Calculated properties

Q: What does DFT-HSE06 give for the magnesium mercury selenide Mg4HgSe5 (R3m)?
A: The computed band-gap energy is 1.72 eV.

Q: What does rev-vdW-DF2 give for the aluminum sulfide AlS (R3m)?
A: The density is 2.25 g/cm3 and the decomposition energy ΔEd (compound minus competing phases) is 21 meV per atom.

Task: estimate the derived from a search for surface states (r²SCAN) result for the calcium yttrium oxide CaY2O4 (Pnma).
Answer: surface band gap as a percentage of the bulk gap at the semi-local level 97 %

Task: estimate the r²SCAN+U result for Mg4VO5 (I4/m).
Answer: formation enthalpy -2.85 eV atom⁻¹

Task: estimate the r²SCAN+rVV10 result for intermetallic Pd4Al (P2_13).
Answer: shear modulus 48 GPa and Young modulus 132 GPa

Q: What does DFT-HSE06 give for LaMgAl11O19 (P63mc)?
A: The computed band-gap energy is 6.91 eV.

Task: estimate the DFT-r2SCAN result for the (0001) surface of titanium vanadium germanide Ti3V2Ge3 (P6_3/mcm).
Answer: E_vac − EF 3.74 eV

Task: estimate the DFT-r2SCAN result for Ga24MoB7N32 (P1).
Answer: density 5.71 g/cm3, decomposition energy ΔEd (compound minus competing phases) 240 meV per atom and cohesion energy 4.79 eV atom⁻¹

Q: What does DFT-r2SCAN give for the yttrium manganese silicide YMnSi (P4/nmm)?
A: The maximum local moment m_max is 3.59 Bohr magnetons, the saturation magnetic polarisation Js is 0.00 T, the magnitude of the spin polarisation P at the Fermi energy is 0.00 % and the E(lowest non-FM order) − E(FM) is -164 meV per magnetic atom.

Task: estimate the DFT-HSE06 result for Bi6UO12 (R-3).
Answer: minimum vertical separation between the two lowest conduction bands near the CBM (HSE06, up to 5 eV) 0.18 eV

Q: What does NEVPT2 give for MgTeO4 (Cmcm)?
A: The Ni²⁺ ³A_2 → ³T_2 transition energy is 0.953 eV, the Ni²⁺ ³A_2 → ³T_1(F) transition energy is 1.66 eV and the E(³T_1(P)) of Ni²⁺ is 3.29 eV.

Q: What does r²SCAN+rVV10 give for Sc3SeS2 (Immm)?
A: The magnetic moment is 0.00 Bohr magnetons per atom.

Task: estimate the the study of adsorption in HSE06+D4 (starting from r²SCAN's structures) result for the (0001) surface of ilmenite-type MnSnO3 (R-3).
Answer: HSE06-D4 adsorption energy of OH 0.68 eV

Task: estimate the DFT-PBEsol result for a neutral N vacancy in rock-salt TiN (Fm-3m).
Answer: net magnetic moment of the vacancy supercell relative to the pristine supercell 0.00 Bohr magnetons

Q: What does DFT-r2SCAN give for C54 TiSi2?
A: The equilibrium crystal shape (ECS) elongation is 1.08, the Wulff shape flatness is 1.166, the surface area fraction of the dominant form on the equilibrium crystal shape is 57 %, the weighted surface energy of the Wulff shape is 1.76 J m-2, the formation energy at a particle size of 5 nm is -0.329 eV atom⁻¹ and the Wulff crystal sphericity is 0.94.

Task: estimate the DFT-r2SCAN result for the (1-20) surface of Mg4Mn5Te3O18 (P-1).
Answer: γ_surf 1.09 J m-2

Q: What does DFT-r2SCAN give for the cobalt gallium fluoride CoGa2F9 (C2/m)?
A: The magnetic moment is 0.00 Bohr magnetons per atom.

Q: What does DFT-r2SCAN give for the H interstitial in hafnium molybdenum carbide Hf2MoC3 (P-3m1)?
A: The change in total magnetization of the cell upon insertion of one H atom is 0.00 Bohr magnetons.

Q: What does DFT-HSE06 give for kyawthuite (BiSbO4) (C2/c)?
A: The computed band-gap energy is 4.33 eV.

Q: What does DFT-r2SCAN give for intermetallic LaYBi (P4/nmm)?
A: The density is 7.35 g/cm3, the decomposition energy ΔEd (compound minus competing phases) is 21 meV per atom, the cohesion energy is 4.30 eV atom⁻¹ and the D(EF) is 0.71 per eV per atom.

Q: What does DFT-r2SCAN give for Sr3PaO6 (P21/c)?
A: The formation enthalpy is -3.20 eV atom⁻¹.

Q: What does DFT-r2SCAN give for the bismuth indium oxide Bi2In3O8 (Pm)?
A: The density is 7.75 g/cm3, the decomposition energy ΔEd (compound minus competing phases) is 92 meV per atom and the cohesion energy is 4.14 eV atom⁻¹.

Task: estimate the r²SCAN+rVV10 result for Sc2(SeO3)3 (P6_3/m).
Answer: computed band-gap energy 4.55 eV

Task: estimate the r²SCAN+U result for the (01-1) surface of AlVO4 (P-1).
Answer: ΔE_ads(H2O) at a metal/metalloid cation site -1.63 eV, ΔE_ads(NH3) at a metal/metalloid cation site -1.74 eV and H2O adsorption energy minus NH3 adsorption energy on a metal/metalloid cation 0.11 eV